DFT results

Crystal & Symmetry & Case & Theory & Defect emission linewidth (FWHM) at T = 300 K [eV] & Defect Huang-Rhys factor S \\
\hline
ordered BeSn₀.₅Si₀.₅As₂ & No. 82 & silicon-site manganese & the study of a defect (r²SCAN, along one configuration coordinate) & 0.24 & 5.1 \\